Computed values

- α-cristobalite SiO2(101) with a single-silanol density of 4.9 nm⁻², band of the symmetric Mo-Cl stretch of Cl bonded to Mo (one mode per cell) at the reacting site before the step O-MoCl4* + N2H4 → O-MoCl3(NHNH2)* + HCl (earlier: MoCl5 binds at O-H and loses Cl as HCl), lateral cell size 1.6 nm²: r2SCAN+rVV10 mean internuclear distance r of the bonds taking part in the stretch 2.255 Å, longitudinal Cartesian force constant between the bonded atoms 13.9 eV/Å²